DFT results

Ti3TeSe (Cmcm); HSE06+D3(BJ); formation energy: -0.86 eV per atom
Cu2Ga2SO3 (Cm); HSE06 (remark: doubtful: it includes the strain energy of another functional's geometry); formation energy: -1.06 eV per atom
BiIn2SbTe6 (Cm); rVV10; formation energy: -0.20 eV per atom
MgLaZnIn intermetallic (No. 216); r2SCAN+SOC; formation energy: -0.39 eV per atom
Cu2ZnIn2S5 (copper zinc indium sulfide) (No. 8); SevenNet-0 (machine-learned potential); formation energy: -0.55 eV per atom
Sc2Pd2ZnAu intermetallic (No. 38); PET-MAD-S 1.6 (machine-learned potential); formation energy: -0.80 eV per atom
Sc2SnS4 (scandium tin sulfide) (No. 12); LDA; formation energy: -1.59 eV per atom
Na3LuF6 (sodium lutetium fluoride) (No. 146); HSE06; formation energy: -3.40 eV per atom
MoAu2Cu intermetallic (No. 99); HSE06 (remark: doubtful: it includes the strain energy of another functional's geometry); formation energy: 0.20 eV per atom
SrZnAs (strontium zinc arsenide) (No. 12); WC (remark: doubtful: it includes the strain energy of another functional's geometry); formation energy: -0.76 eV per atom
Mo5W4 (P-3m1); PET-MAD-S 1.6 (machine-learned potential); formation energy: 0.00 eV per atom
ScRhAu2 (P4/mmm); HSE06; formation energy: -0.78 eV per atom
Rb2InBiBrCl5 (P1); HSE06; formation energy: -1.44 eV per atom
ZrTiPt intermetallic (No. 129); MS1; formation energy: -0.77 eV per atom
Fe4AsP (Imma); HSE06 (remark: not the ground state; doubtful: the cell isn't fully relaxed); formation energy: -0.17 eV per atom
Li2Sr2BrCl5 (P1); AM05; formation energy: -2.37 eV per atom